Simulation summary

At the HISS level, an O vacancy near the interface of SiO2 on Si3N4 (0.4 Å into the amorphous Si3N4 from interface 2, at a site bonded to 2 Si) (remark: one site in one model; a metastable level in HSE06; the glass itself may hold the carrier; the same calculation in HSE06 missed its lab check) shows a transition level above valence band of amorphous Si3N4 (+1/0) of 0.58 eV.